Calculated properties

Q: What does PET-OMat-S (machine-learned potential) give for indium substituting for cadmium in rock-salt CdS (substituted fraction x = 1/16)?
A: The substitution energy E<sub>sub</sub> is -0.1 eV.

Q: What does MACE-MPA-0+D3(BJ) (machine-learned potential) give for copper substituting for nickel in Bi<sub>2</sub>NiPdY<sub>2</sub> (R3m) (substituted fraction x = 1/4)?
A: The substitution energy E<sub>sub</sub> is 0.5 eV.

Q: What does DFT (PBEsol) give for arsenic substituting for selenium in HgSe (R3m) (doped at 1 in 16, biaxially strained by -1.2% in the (111) plane)?
A: The substitution energy E<sub>sub</sub> is 1.0 eV.

Task: estimate the DFT (PBEsol) result for cadmium substituting for gadolinium in Bi<sub>2</sub>GdO<sub>4</sub>I (P4/mmm) (substituted fraction x = 1/4).
Answer: substitution energy E<sub>sub</sub> 7.9 eV

Task: estimate the DFT (PBEsol) result for As substituting for Si (site 2 of 2) in Ge3Si (P3m1) (1 in 8).
Answer: substitution energy E<sub>sub</sub> 0.3 eV

Q: What does r2SCAN meta-GGA give for indium substituting for silicon (site 2 of 2) in SiGe (I2<sub>1</sub>2<sub>1</sub>2<sub>1</sub>) (substituted fraction x = 1/16)?
A: The substitution energy E<sub>sub</sub> is 0.9 eV.

Q: What does r²SCAN+rVV10 give for lead substituting for indium in InAl (P4/mmm) (substituted fraction x = 1/16) (remark: doubtful)?
A: The substitution energy E<sub>sub</sub> is 0.3 eV.

Q: What does DFT-LDA give for Br substituting for S (next to 1 Cd and 3 Zn) in CdZnS2 (P3m1) (1 in 18) (remark: doubtful: it includes the strain energy of another functional's geometry)?
A: The substitution energy E<sub>sub</sub> is 1.4 eV.

Q: What does r²SCAN+rVV10 give for fluorine substituting for oxygen (site 2 of 6) in MoWO<sub>6</sub> (Pm) ((001) biaxial strain ε<sub>∥</sub> = +3% (ordered-cell indexing), 1 of 24 sublattice sites)?
A: The substitution energy E<sub>sub</sub> is -0.9 eV.

Q: What does LAK give for Cd substituting for Cu in AgCuS (Cmcm) (1 in 8) (remark: doubtful: it includes the strain energy of another functional's geometry)?
A: The substitution energy E<sub>sub</sub> is 0.9 eV.

Task: estimate the rev-vdW-DF2 result for chlorine substituting for selenium in BiSb<sub>3</sub>SeTe<sub>5</sub> (R3m) (substituted fraction x = 1/4) (remark: doubtful: it includes the strain energy of another functional's geometry).
Answer: substitution energy E<sub>sub</sub> -0.3 eV

Task: estimate the RPBE result for bismuth substituting for germanium in Ge<sub>2</sub>As<sub>2</sub>Te<sub>5</sub> (P-3m1) (substituted fraction x = 1/8) (remark: doubtful: it includes the strain energy of another functional's geometry).
Answer: substitution energy E<sub>sub</sub> 0.4 eV